{"formula": "hexagonal ReB2", "sg": "P63/mmc", "case": "Al substituting for B, 1 in 16", "xc": "DFT-PBEsol", "energy of substitution [eV]": 3.42}
{"formula": "W2SeTe3", "sg": "Pm", "case": "arsenic-on-tellurium substitution (site 1 of 6), site fraction 1/12", "xc": "r2SCAN+rVV10", "remark": "doubtful: it includes the strain energy of another functional's geometry", "energy of substitution [eV]": 0.66}
{"formula": "Ge2InSbTe5", "sg": "P3m1", "case": "bismuth-on-tellurium substitution (site 3 of 5), site fraction 1/20", "xc": "DFT (LDA)", "remark": "doubtful: it includes the strain energy of another functional's geometry", "energy of substitution [eV]": 0.58}
{"formula": "silicon carbide", "sg": "R3m", "case": "phosphorus-on-silicon substitution, (111)-oriented, in-plane biaxial strain of -1%, 1 of 16 sites doped", "xc": "MACE-MPA-0+D3(BJ) (machine-learned potential)", "energy of substitution [eV]": 1.20}
{"formula": "HfTiC2", "sg": "R-3m", "case": "silver-on-titanium substitution, site fraction 1/7", "xc": "DFT-PBE", "remark": "doubtful: it includes the strain energy of another functional's geometry", "energy of substitution [eV]": 6.91}
{"formula": "In2GaP2Sb", "sg": "P3m1", "case": "lead-on-gallium substitution, site fraction 1/4", "xc": "PBE+D3", "remark": "doubtful: it includes the strain energy of another functional's geometry", "energy of substitution [eV]": 1.00}
{"formula": "HZO", "sg": "P-4m2", "case": "fluorine-on-oxygen substitution (next to 2 Zr), site fraction 1/16", "xc": "DFT-PBE", "energy of substitution [eV]": 1.80}
{"formula": "ScInAl2N4", "sg": "I-4", "case": "lead-on-indium substitution, site fraction 1/4", "xc": "PET-OMat-S (machine-learned potential)", "energy of substitution [eV]": 1.99}
{"formula": "CdHg5S5Se", "sg": "P3m1", "case": "nitrogen-on-sulfur substitution (site 3 of 5), site fraction 1/15", "xc": "DFT-PBE", "remark": "doubtful: it includes the strain energy of another functional's geometry", "energy of substitution [eV]": 3.39}
{"formula": "LaVGe3", "sg": "P63/mmc", "case": "potassium-on-lanthanum substitution, site fraction 1/6", "xc": "WC", "remark": "doubtful: it includes the strain energy of another functional's geometry", "energy of substitution [eV]": 2.39}
{"formula": "Co2Ni3Si10", "sg": "C2/m", "case": "iron-on-nickel substitution (site 2 of 2), site fraction 1/6", "xc": "DFT (LDA)", "remark": "doubtful: it includes the strain energy of another functional's geometry", "energy of substitution [eV]": -0.32}
{"formula": "Ga4Te2SeS", "sg": "P3m1", "case": "germanium-on-gallium substitution (site 1 of 4), site fraction 1/16", "xc": "PBE+D3(BJ)", "energy of substitution [eV]": 1.35}